First-principles data

Task: estimate the HSE06-D3(BJ)//r²SCAN+rVV10 result for the reaction Zr* + 4 F* + HI(g) → Zr vacancy + ZrF3I(g) + HF(g) at a top Zr atom (originally bonded to 6 F; already out on the surface, 6.4 Å from its lattice site) on F-terminated m-ZrO₂(1̄11) (18.0 F nm⁻²) (in a rebuilt form of the surface, 1.33 nm² cell) (remark: r2SCAN+rVV10 missed its lab check on which materials etch; the surface has many rebuilt forms, and lower ones may exist; the surface is metastable, as it has a lower form).
Answer: ΔE_overall per atom removed 2.69 eV